First-principles data

Crystal	Method	Remark	hop frequency per pathway for crossing the descending step at 25 °C [s⁻¹]	hop frequency per pathway for crossing the descending step at 100 °C [s⁻¹]	hop frequency per pathway for crossing the descending step at 250 °C [s⁻¹]	hop frequency per pathway for crossing the descending step at 400 °C [s⁻¹]
Cr/Au(111) (single adatom, B step, triangular microfacet)	transition-state theory on r2SCAN+rVV10	this method missed its lab check on barriers	910000	1.8e+07	5.1e+08	3.3e+09